Task: estimate the PET-OMat-S (machine-learned potential) result for Ga5Al5C6As2 in P3m1.
Answer: volume 14.3 Å^3/atom

Task: estimate the MS2 result for cubic antiperovskite La3AlN.
Answer: calculated electronic band gap 0.00 eV

Task: estimate the PBE+D3(BJ) result for CdZn2S2Se in P3m1 (-1.2% biaxial strain in the (0001) plane).
Answer: average electron effective mass 0.13 m_0

Task: estimate the MACE-MPA-0 (machine-learned potential) result for CdHgZn2S4 in P3m1.
Answer: volume 23.3 Å^3/atom

Q: What does rVV10 give for GaAlB2As4 in Pmm2 (remark: doubtful)?
A: The orientationally averaged effective hole mass (harmonic average) is 0.645 m_0.

Q: What does PET-MAD-S 1.6 (machine-learned potential) give for Ag2InSn in P3m1 (+0.8% biaxial strain in the (0001) plane)?
A: The ΔE vs. the undeformed cell is 0.710 meV/atom and the mean in-plane stress σ∥ (positive = tensile) is 0.622 GPa.

Task: estimate the r2SCAN result for In2AlAsSb2 in Imm2 (-4.5% biaxial strain in the (001) plane, other dimensions held).
Answer: calculated minimum direct band gap 0.527 eV

Q: What does PBEsol give for NaGe2 in P-3m1 (on the lattice of SrGe2)?
A: The ⟨dNN⟩ is 2.739 Å and the mean distance between the sodium site and the 6 closest atoms is 3.172 Å.

Task: estimate the PET-OMat-S (machine-learned potential) result for BaTiS2H2 in Pmm2.
Answer: ΔHf -0.90 eV atom⁻¹

Q: What does PBEsol give for SrAl2HfO6 in P4/mmm?
A: The a-axis lattice constant is 3.673 Å, the unit cell dimension c is 7.360 Å, the density ρ is 6.958 g/cm^3, the ⟨dNN⟩ is 1.973 Å, the shortest Hf–neighbor distance in the first coordination shell is 2.433 Å and the distance from hafnium to the furthest atom in its first coordination sphere is 2.597 Å.

Q: What does PET-OMat-S+D3(BJ) (machine-learned potential) give for GeSi3C4 in P3m1?
A: The C44 is 149.2 GPa.

Task: estimate the PBEsol result for Si3Ge5 in Pm (+1% biaxial strain in the (010) plane).
Answer: volume 22.1 Å^3/atom